Computed values

A (100)-oriented surface of MoIr$_{4}$Cu$_{3}$Al$_{4}$ (space group #5) (film thickness 8.1 Å) was studied in PBEsol, where its work function Φ equals 4.8 eV.

Within r²SCAN, MgSc4Al5 (space group P4/mmm) is found to have a mean atomic volume of 19 Å^3/atom.